{"formula": "zinc-blende InP", "sg": "F-43m", "case": "vacancy–Mg complex (Va_{P}–Mg_{In}), charge state +2", "xc": "r2SCAN meta-GGA", "remark": "such values missed their lab check, which had only other elements; one k-point can split like atoms by about 0.3 eV", "initial-state P 2p core-level binding-energy shift relative to the perfect crystal, averaged over 3 atoms 3.0 Å from the defect center [eV]": 0.01, "initial-state In 3d core-level binding-energy shift relative to the perfect crystal, averaged over 3 atoms 3.9 Å from the defect center [eV]": 1.12, "initial-state In 3d core-level binding-energy shift relative to the perfect crystal, averaged over 3 atoms 4.3 Å from the defect center [eV]": 0.34, "initial-state P 2p core-level binding-energy shift relative to the perfect crystal, averaged over 2 atoms 4.5 Å from the defect center [eV]": 0.63, "initial-state In 3d core-level binding-energy shift relative to the perfect crystal, averaged over 3 atoms 5.0 Å from the defect center [eV]": 0.26, "initial-state P 2p core-level binding-energy shift relative to the perfect crystal, averaged over 3 atoms 5.5 Å from the defect center [eV]": 0.67}